Simulation summary

Q: What does PBEsol give for cubic osmium germanide OsGe [No. 198] (remark: without LO-TO splitting)?
A: The highest optical phonon frequency at Γ is 310 cm-1.

Task: estimate the r2SCAN result for orthorhombic Pb$_{2}$Sb$_{2}$O$_{4}$BrCl [No. 38].
Answer: calculated density 7.095 g/cc, average nearest-neighbour interatomic distance 2.407 Å, cell parameter a 5.481 Å, b 5.667 Å, c-axis length 12.62 Å and Br–neighbour distance averaged over the 16 closest atoms 3.565 Å